{"compound": "zinc-blende Si0.5Ge0.5", "system": "(110) slab, 15.7 Å film, hydrogen-capped", "method": "DFT-LDA", "E_surf with the bulk solid and H2 molecules as reference states [J m-2]": 0.184}
{"compound": "SnGeSi4", "space_group": "P3m1", "system": "(11-20) surface, 6.1 Å film, hydrogen-capped", "method": "SCAN", "remark": "doubtful: it includes the strain energy of another functional's geometry", "E_surf with the bulk solid and H2 molecules as reference states [J m-2]": 0.128}